A surface O atom (bonded to Si, and to C of the adsorbate; 2.2 Å below the adsorbate-free surface's top heavy atom) beside reacted C2H4 (inserted into a surface Si-O bond) on amorphous SiO2 with 4.1 OH per nm² (coverage 0.69 per nm²) was studied in r2SCAN+rVV10 (remark: one small patch, and a learned potential made the glass; the surface is metastable, as it has a lower form; other products may be lower), where its internuclear distance of the oxygen-silicon bond equals 1.63 angstrom and its oxygen–carbon bond distance to the adsorbate equals 1.44 angstrom.